* Au₅GaSn in #123: DFT (r2SCAN) interband ε2 (0.5 eV) 117, interband ε2 (0.75 eV) 67, interband ε2 (1 eV) 41, interband ε2 (1.25 eV) 31, interband ε2 (1.5 eV) 23, interband ε2 (2 eV) 10
* Sc₂Au₄ZnSn in #166: DFT (r2SCAN) interband ε2 (3 eV) 11, interband ε2 (5 eV) 7.4
* Ni₂BeSi₂ in #164: DFT (r2SCAN) interband ε2 (3 eV) 16, interband ε2 (5 eV) 9.6
* Sc4IrAg in F-43m: DFT (r2SCAN) interband ε2 (0.5 eV) 63, interband ε2 (0.75 eV) 34, interband ε2 (1 eV) 28, interband ε2 (1.25 eV) 27, interband ε2 (1.5 eV) 23, interband ε2 (2 eV) 27
* FeRhSi in #129: DFT (r2SCAN) interband ε2 (0.5 eV) 21, interband ε2 (0.75 eV) 32, interband ε2 (1 eV) 35, interband ε2 (1.25 eV) 29, interband ε2 (1.5 eV) 36, interband ε2 (2 eV) 22
* VRh₈ in #139: DFT (r2SCAN) interband ε2 (3 eV) 18, interband ε2 (5 eV) 4.4
* La₂Pd₄GaAl in #164: DFT (r2SCAN) interband ε2 (3 eV) 10, interband ε2 (5 eV) 7.0
* W6Ni6C in Fd-3m: DFT (r2SCAN) interband ε2 (3 eV) 20, interband ε2 (5 eV) 11
* ordered Ga₀.₅Al₀.₅ in #141: DFT (r2SCAN) interband ε2 (0.5 eV) 143, interband ε2 (0.75 eV) 80, interband ε2 (1 eV) 59, interband ε2 (1.25 eV) 29, interband ε2 (1.5 eV) 39, interband ε2 (2 eV) 22
* Zr₂AgZn in #99: DFT (r2SCAN) interband ε2 (3 eV) 14, interband ε2 (5 eV) 7.5
* Rh₅Zn in #123: DFT (r2SCAN) interband ε2 (0.5 eV) 196, interband ε2 (0.75 eV) 103, interband ε2 (1 eV) 70, interband ε2 (1.25 eV) 52, interband ε2 (1.5 eV) 47, interband ε2 (2 eV) 29
* Y₂Pt₅Cu₅ in #47: DFT (r2SCAN) interband ε2 (0.5 eV) 55, interband ε2 (0.75 eV) 55, interband ε2 (1 eV) 40, interband ε2 (1.25 eV) 33, interband ε2 (1.5 eV) 28, interband ε2 (2 eV) 25
* YSc₂CuAl₃Ge₂ in #38: DFT (r2SCAN) interband ε2 (0.5 eV) 30, interband ε2 (0.75 eV) 19, interband ε2 (1 eV) 20, interband ε2 (1.25 eV) 31, interband ε2 (1.5 eV) 31, interband ε2 (2 eV) 24
* Sc2Ru5SiB2 in P4/mbm: DFT (r2SCAN) interband ε2 (0.5 eV) 87, interband ε2 (0.75 eV) 44, interband ε2 (1 eV) 30, interband ε2 (1.25 eV) 18, interband ε2 (1.5 eV) 13, interband ε2 (2 eV) 14
* Ba₄MgAu₃ in #25: DFT (r2SCAN) interband ε2 (0.5 eV) 57, interband ε2 (0.75 eV) 42, interband ε2 (1 eV) 31, interband ε2 (1.25 eV) 21, interband ε2 (1.5 eV) 13, interband ε2 (2 eV) 6.6
* Li2NbO3 in Immm: DFT (r2SCAN) interband ε2 (3 eV) 0.02, interband ε2 (5 eV) 5.1
* Mn2CoB2 in P4/mbm: DFT (r2SCAN) interband ε2 (0.5 eV) 93, interband ε2 (0.75 eV) 50, interband ε2 (1 eV) 33, interband ε2 (1.25 eV) 29, interband ε2 (1.5 eV) 25, interband ε2 (2 eV) 20
* Ca2Ir4InSn3 in P-4m2: DFT (r2SCAN) interband ε2 (0.5 eV) 74, interband ε2 (0.75 eV) 49, interband ε2 (1 eV) 33, interband ε2 (1.25 eV) 28, interband ε2 (1.5 eV) 23, interband ε2 (2 eV) 17
* NbW₈ in #139: DFT (r2SCAN) interband ε2 (3 eV) 20, interband ε2 (5 eV) 21
* C14 TaFe₂: DFT (r2SCAN) interband ε2 (0.5 eV) 73, interband ε2 (0.75 eV) 52, interband ε2 (1 eV) 43, interband ε2 (1.25 eV) 34, interband ε2 (1.5 eV) 31, interband ε2 (2 eV) 33
* FeCoIr₂ in #119: DFT (r2SCAN) interband ε2 (0.5 eV) 113, interband ε2 (0.75 eV) 79, interband ε2 (1 eV) 56, interband ε2 (1.25 eV) 44, interband ε2 (1.5 eV) 36, interband ε2 (2 eV) 41
* BaZn₂Al₃ in #191: DFT (r2SCAN) interband ε2 (3 eV) 13, interband ε2 (5 eV) 3.7
* ScPt4Zn3 in I4/mmm: DFT (r2SCAN) interband ε2 (3 eV) 17, interband ε2 (5 eV) 8.4
* ScAuGa in #189: DFT (r2SCAN) interband ε2 (0.5 eV) 1.5, interband ε2 (0.75 eV) 7.9, interband ε2 (1 eV) 23, interband ε2 (1.25 eV) 44, interband ε2 (1.5 eV) 33, interband ε2 (2 eV) 26